DFT results

Fe3CoPt4 in Pmma | DFT-r2SCAN | DOS at the Fermi level (SOC included): 0.63 per eV per atom | cohesive energy per atom with spin-orbit coupling (SOC): 5.16 eV atom⁻¹
Pt3Ni4 in I4/mmm, No. 139 | DFT-r2SCAN | mean Bader basin volume V_Bader of Ni: 10.4 Å3 | mean Bader basin volume V_Bader of Pt: 15.9 Å3